Within LAK on r²SCAN geometries, a Zn atom (neighbours O at 1.92, 1.94, 1.96 and 2.15 Å; nearest metal In at 2.88 Å; 3.4 Å from the defect) at an O vacancy (charge +2; the missing O was bonded to 2 Ga and 1 Zn; nearest metals Zn at 1.8 Å, Ga at 2.2 Å, Ga at 2.3 Å, Zn at 2.9 Å and Zn at 3.4 Å) in InGaZnO4 in the amorphous state (remark: such values missed their lab check; a learned potential made the glass) is found to have a ⁶⁷Zn quadrupolar coupling constant C_Q of 27.3 MHz and a quadrupolar asymmetry parameter η_Q of 0.32.